Calculated properties

orthorhombic gallium vanadate (Cmmm) by SevenNet-l3i5 (machine-learned potential) => bulk modulus 175 GPa